Simulation summary

two-HF pathway for Si–O cleavage in the Si(OSiH$_3$)$_3$-OH model of SiO$_2$ in aqueous solution, 3 extra explicit H2O, [preassociated etchant] = 1 M, associative mechanism / ωB97M-V/SMD//B3LYP-D4 (remark: this method missed its lab check) / Gibbs energy barrier at 25 °C (largest rise from the reactants or any minimum reached first): 65.2 kJ/mol / log10 of the Eyring rate per bond in s⁻¹ (25 °C, 1 mol/L of preassociated etchant): 1.4